## SrRu$_2$S$_4$O$_2$ in C2, ε$_{biax}$ = +2% in the (001) plane
r²SCAN results
longest Sr–X distance (X = first-shell neighbor): 2.477 Å
strain component in the direction normal to (001): -2.500 %

## Ni$_2$Ag$_3$ in R$\bar{3}$m, in the unit cell of Pt$_2$Ag$_3$
r²SCAN results
remark: without LO-TO splitting
highest phonon wavenumber at q = 0 (without LO–TO splitting): 162 cm⁻¹

## ordered In$_{0.5}$Al$_{0.5}$P$_{0.5}$Sb$_{0.5}$ in R3m
PET-OMat-S (machine-learned potential) results
mean atomic volume: 28.2 Å³/atom

## CaCu4In in F-43m, +1.5% uniaxial strain along [001], other dimensions held
PET-OMat-S (machine-learned potential) results
energy difference ΔE with respect to the unstrained lattice: 1.336 meV/atom
uniaxial stress σ (positive in tension): 1.748 GPa

## LuLiSTe in R-3m
PET-OMat-S (machine-learned potential) results
G$_{Hill}$: 17.48 GPa
Young's modulus E in the Hill approximation: 46.71 GPa
single-crystal elastic constant C11: 69.12 GPa
single-crystal elastic constant C12: 43.12 GPa
single-crystal elastic constant C13: 33.07 GPa
single-crystal elastic constant C33: 70.90 GPa

## MgIn$_2$SeS$_3$ in P1, [100] axis strained uniaxially by +3.6%
r²SCAN results
remark: without LO-TO splitting
highest phonon wavenumber at q = 0 (without LO–TO splitting): 339 cm⁻¹

## Ca$_2$Bi$_2$O$_7$ in C2/m
M05 results
calculated bandgap: 3.63 eV

## Pb3Sn2SeTe4 in R-3m
TM results
E$_{form}$: -0.39 eV per atom